Calculated properties

Q: What does r2SCAN give for triclinic ZnGa3ON3 (P1, triclinic)?
A: The second-order elastic constant C45 is 0.9 GPa, the second-order elastic constant C46 is 0.5 GPa and the second-order elastic constant C56 is 0.1 GPa.

Task: estimate the r2SCAN+rVV10 result for Tl2SiSeS2 (P-1).
Answer: second-order elastic constant C44 13.5 GPa, second-order elastic constant C55 8.9 GPa, second-order elastic constant C66 4.1 GPa, second-order elastic constant C14 -1.4 GPa, second-order elastic constant C15 1.9 GPa and second-order elastic constant C16 0.5 GPa